First-principles data

DFT-r2SCAN run on copper(I) vanadate (Cu₃VO₄) (I4̄2m, no. 121) finished: mass density = 5.53 g/cm3, signed distance to the hull of all other phases (positive above) = 53 meV per atom, cohesive energy per atom = 4.81 eV/atom
r²SCAN+U run on Ba3Fe2O6 (R-3c) finished: maximum atomic magnetic moment μ_max = 3.69 Bohr magnetons, saturation magnetization = 0.00 T, energy gain of the FM state over the most stable alternative spin configuration = -158 meV per magnetic atom
DFT-r2SCAN run on orthorhombic Y2TiO5 (Pnma) finished: mass density = 4.74 g/cm3, signed distance to the hull of all other phases (positive above) = -20 meV per atom, cohesive energy per atom = 7.13 eV/atom
DFT-r2SCAN run on Zn₂La₄O(100) surface (Fd3̄m, no. 227) (remark: on the La side of (100), next to La) finished: r2SCAN H₂* dissociation barrier = 0.03 eV, r2SCAN saddle-point energy for H₂ dissociation = -0.20 eV, DFT-r2SCAN energy of side-by-side H₂ dissociation products = -2.04 eV
DFT-r2SCAN run on LiFe6Ge5 (R-3m) finished: magnetization M = 0.02 μ_B/atom
RPBE run on GaGeSb(011̄1) surface (P3̄m1, no. 164) (remark: relaxed again to a volume 9% larger than its try's) finished: adsorption energy of atomic hydrogen at the GGA-RPBE level = -0.36 eV
DFT-r2SCAN run on Sn₂Ca₃O₇ (Cmc2₁, no. 36) finished: calculated band gap Eg = 3.50 eV
DFT-PBEsol run on PdZrSi(101) surface (Pnma, no. 62) finished: γ_surf = 2.34 J/m2
r²SCAN+U run on FeCaAsO₅ (P1̄, no. 2) finished: calculated minimum direct band gap = 2.78 eV
r²SCAN+rVV10 run on In₄SbS₃ (I4/mmm, no. 139) finished: degree of elongation of the equilibrium particle shape = 1, particle flatness (Wulff model) = 1.02, ⟨γ⟩_Wulff = 0.37 J/m2, nanoparticle formation energy (size 5 nm) = -0.406 eV/atom, particle sphericity from the Wulff construction = 0.93, relative area of the {001} form in the equilibrium morphology = 1.2 %
r²SCAN+rVV10 run on TeSe2 (C2) finished: bulk modulus K = 22 GPa
HSE06 with spin-orbit coupling where it matters, at 300 K run on thortveitite-type calcium pyroarsenate finished: m*_DOS,e (HSE06) = 0.51 mₑ
RPBE run on Rh₃Ba₂(010) surface (Cmce, no. 64) finished: adsorption energy of atomic hydrogen at the GGA-RPBE level = -0.536 eV
DFT-r2SCAN run on Ga₄Co₅Mn (P4/mmm, no. 123) finished: cell volume per atom = 11.7 Å3/atom
r²SCANh run on Ga36AsN35 (P3m1) finished: magnetization M = 0.00 μ_B/atom
DFT-r2SCAN run on CuLaSe₂ (P3m1, no. 156) finished: magnetization M = 0.00 μ_B/atom
a hydrogen-like model (on r²SCAN's band mass) run on Cd2OSe (I-42d), interstitial Ag (remark: a hydrogen-like estimate) finished: depth of the donor charge transition level from the CBM = 0.01 eV
r²SCAN, against HSE06's band edges run on β-gallium(III) oxide (C2/m, no. 12), Zn on the Ga site (Zn_Ga) finished: depth of the defect's deepest level from the nearer band edge = 1.47 eV, acceptor level above the VBM = 1.47 eV, defect capture barrier Eb (classical) = 0.62 eV, acceptor-related emission peak energy = 1.63 eV
r²SCAN+rVV10 run on GaScZnO₄ (C2/m, no. 12) finished: ΔHf = -2.64 eV/atom
band alignment in G0W0 (on r²SCAN's bands) run on Pb₂SrBaO₆(100) surface (Pmc2₁, no. 26) (remark: from the mean of two faces 2.2 eV apart; about 1.6 eV more on a face of like energy; a learned potential puts a cut that couldn't be used 0.10 J/m² lower) finished: G0W0 ionization potential = 5.75 eV, electron affinity χ of the lowest-energy surface from G_0W_0 = 4.44 eV
HSEsol run on Sn₄CrCa₇Se₁₆ (C2/m, no. 12) finished: calculated band gap Eg = 0.00 eV
DFT-r2SCAN run on PrAu2In (Fm-3m), (211) surface finished: vacuum work function = 3.63 eV
DFT-r2SCAN run on Al₅W(112̄0) surface (P6₃22, no. 182) finished: γ_surf = 1.61 J/m2
DD-r²SCANH with spin-orbit coupling run on Al₂Hg₃Se₆ (C2, no. 5) finished: calculated band gap Eg = 1.70 eV